SevenNet-l3i5 (machine-learned potential) gives the calcium vanadium oxide Ca2V3O8 (C2/m, No. 12) (-1.5% biaxial strain in the (001) plane) a strain energy of 2.703 meV per atom and a direction-averaged in-plane stress σ_ip (positive for tension) of -2.313 GPa.
GGA-PBEsol gives monoclinic disilver carbonate (-1.5% uniaxial strain along [100]) a strain energy of 0.525 meV per atom and a uniaxial tensile stress (negative in compression) of -0.655 GPa.